Q: What does DFT (r2SCAN) give for Co7Mn (Fm-3m)?
A: The V/N is 11.2 A^3/atom.

Q: What does hybrid DFT (HSE06) give for Be15Ge16P32Pb (P-4)?
A: The V/N is 17.8 A^3/atom.

Q: What does DFT (r2SCAN) give for AsIn3Te2 (Immm)?
A: The V/N is 27.6 A^3/atom.

Task: estimate the DFT (r2SCAN) result for La4OZn2 (Fd-3m).
Answer: V/N 25.2 A^3/atom